Simulation summary

Formula & Symmetry & Theory & Result \\
\hline
As$_4$BeCdSi$_2$ & I$\bar{4}$, No. 82 & r2SCAN+rVV10 & lowest optical phonon frequency at Γ 77 cm⁻¹; highest Γ-point phonon frequency including LO–TO splitting 484 cm⁻¹ \\
Br$_4$Ga$_2$I$_3$K & P1, No. 1 & r2SCAN+rVV10 & E$_f$ -1.01 eV atom⁻¹ \\